First-principles data

Crystal & Space group & Case & Method & Result & lab value \\
\hline
Ge2Si2IBr & P2/m, #10 & - & r2SCAN, averaged at 300 K, over all directions & average hole effective mass 0.45 m0 & - \\
YNiAl4Si2 & R-3m, #166 & spin-orbit: if heavy & phonons alone in r2SCAN, at 300 K & ρph(300 K) 16.57 uOhm cm; electron mean free path λ at 300 K (r2SCAN, with any SOC correction) 19.2 nm & - \\
CaGa2P2 & P2/m, #10 & - & r²SCAN & volume 21 A^3/atom & - \\
Mg3VO4 & R-3m, #166 & - & r2SCAN+U & site magnetic moment (max.) 2.17 μB; magnetization 0.00 T; magnetic energy difference ΔE = E_other − EFM (lowest-energy other order) -280 meV per magnetic atom & - \\
LiYSnTe3 & Imm2, #44 & temperature: 600, bands: hse06, carriers: holes, doping: 19 & phonons at Γ and the response to a field (r2SCAN+rVV10) & static dielectric constant used in AMSET 41.4; polar phonon effective energy ħω_eff 21 meV & - \\
LaGdCuTiO6 & Pc, #7 & - & r2SCAN+U & modulus of rigidity 72 GPa; elastic modulus 187 GPa & - \\
(221) CsCl-type PdIn surface & - & - & r²SCAN & work function φ 4.4 eV & - \\
ZnTi6N4 & Cmcm, #63 & - & phonons alone in r2SCAN, at 300 K & r2SCAN electron mean free path at 300 K 3.9 nm & - \\
NaCl-type radium oxide & - & - & r²SCAN & formation enthalpy -2.5 eV/atom & - \\
Ba6Pb10Zr5O16Se4S6 & I4/mmm, #139 & - & r²SCAN & bulk modulus 83 GPa & - \\
La2BiO2 & Cmcm & - & r²SCAN & bandwidth of hyperbolic dispersion 1.37 eV; chroma √(a*² + b*²) 31; CIELAB lightness 50; CIELAB a* 31; b* color value (+ yellow, − blue) -1; α_sol (flat surface) 53 % & - \\
BaBi2O4 & P-1, #2 & - & r2SCAN+rVV10 & volume 19 A^3/atom & - \\
(001) Sn2Ge surface & P42/ncm, #138 & - & r²SCAN & ionization potential (IP) 4.7 eV & - \\
Tc5Si3 & I4/mcm, #140 & - & r²SCAN & density 8.97 g/cc; E_hull (compound itself excluded from the hull) 24 meV atom⁻¹; cohesion energy 6.09 eV/atom; DOS at the Fermi level 0.82 per eV per atom & Tc5Si3 (phase not stated): density 8.968 g/cm³ (X-ray) \\
Ca2VO4 & Pbam, #55 & - & r2SCAN+U & formation enthalpy -3.0 eV/atom & - \\
(0001) CaPtO3 surface & R-3, #148 & - & r²SCAN & surface energy per unit area 0.8 J/m2 & - \\